Simulation summary

formula	case	theory	remark	result
interstitial H in a-InGaZnO4 cooled at a rate of 270 K ps⁻¹	168-atom sample no. 4, Fermi level at the conduction band minimum, against ½H2	HISS	a learned potential made the glass; not checked against measurements; includes a lasting rearrangement of the glass	formation energy at the most stable site (charge -1, as a hydroxyl beside two trapped electrons) -1.17 eV
interstitial H in amorphous In-Ga-Zn-O with an In:Ga:Zn atomic ratio of 3:1:1	168-atom sample no. 6, Fermi level at the conduction band minimum, against ½H2	DFT-r2SCAN	a learned potential made the glass; not checked against measurements	formation energy at the most stable site (charge +1) -1.52 eV; formation energy at the most stable site (charge -1, counting only the hydride at -1) 1.20 eV
interstitial H in amorphous In-Ga-Zn-O with an In:Ga:Zn atomic ratio of 2:1:3	162-atom sample no. 7, Fermi level at the conduction band minimum, against ½H2	DFT-r2SCAN	a learned potential made the glass; not checked against measurements	formation energy at the most stable site (charge +1) -1.20 eV; formation energy at the most stable site (charge -1, counting only the hydride at -1) 0.78 eV
O-vacancy defect in an a-In-Zn-O film composition of In:Zn = 1:5 (atomic)	150-atom sample no. 5, Fermi level at the conduction band minimum, against ½O2	DFT-r2SCAN	a learned potential made the glass; not checked against measurements	formation energy at the most stable site (charge +2) 1.88 eV; formation energy at the most stable site (charge 0) 2.50 eV
an O vacancy in amorphous In-Ga-Zn oxide (In:Ga:Zn = 1:3:2)	mean over samples, Fermi level at the conduction band minimum, against ½O2	HSE06 (relaxed in HSE06)	a learned potential made the glass; not checked against measurements	formation energy at the most stable site (charge +2) 2.84 eV; formation energy at the most stable site (charge 0) 2.54 eV
interstitial hydrogen in amorphous gallium zinc oxide (Ga:Zn = 1:5)	mean over samples, Fermi level at the conduction band minimum, against ½H2	HSE06 (relaxed in HSE06)	a learned potential made the glass; not checked against measurements	formation energy at the most stable site (charge +1) -0.82 eV; formation energy at the most stable site (charge -1, counting only the hydride at -1) 0.26 eV
interstitial H in amorphous In-Ga-Zn oxide (In:Ga:Zn = 2:3:1)	174-atom sample no. 8, Fermi level at the conduction band minimum, against ½H2	HISS	a learned potential made the glass; not checked against measurements	formation energy at the most stable site (charge +1) -0.68 eV; formation energy at the most stable site (charge -1, counting only the hydride at -1) 0.19 eV; formation energy at the most stable site (charge -1, as a hydroxyl beside two trapped electrons) -0.37 eV
interstitial hydrogen in amorphous indium gallium oxide (In:Ga = 1:2)	180-atom sample no. 5, Fermi level at the conduction band minimum, against ½H2	DFT-r2SCAN	a learned potential made the glass; not checked against measurements	formation energy at the most stable site (charge +1) -0.97 eV; formation energy at the most stable site (charge -1, counting only the hydride at -1) 0.66 eV
O-vacancy defect in an a-In-Ga-O film composition of In:Ga = 2:1 (atomic)	180-atom sample no. 6, Fermi level at the conduction band minimum, against ½O2	DFT-HSE06	a learned potential made the glass; not checked against measurements; corrected for the glass's own relaxation	formation energy at the most stable site (charge +2) 1.40 eV
interstitial H in amorphous In-Zn oxide (In:Zn = 2:1)	168-atom sample no. 1, Fermi level at the conduction band minimum, against ½H2	DD-PBE0	a learned potential made the glass; not checked against measurements	formation energy at the most stable site (charge +1) -1.17 eV; formation energy at the most stable site (charge -1, counting only the hydride at -1) 0.80 eV
O-vacancy defect in an a-Ga-Zn-O film composition of Ga:Zn = 2:1 (atomic)	168-atom sample no. 4, Fermi level at the conduction band minimum, against ½O2	DD-PBE0	a learned potential made the glass; not checked against measurements	formation energy at the most stable site (charge +2) 4.77 eV; formation energy at the most stable site (charge 0) 3.00 eV
interstitial H in amorphous In-Ga-Zn-O with an In:Ga:Zn atomic ratio of 1:1:2	162-atom sample no. 4, Fermi level at the conduction band minimum, against ½H2	DFT-r2SCAN	a learned potential made the glass; not checked against measurements; includes a lasting rearrangement of the glass	formation energy at the most stable site (charge -1, as a hydroxyl beside two trapped electrons) -0.08 eV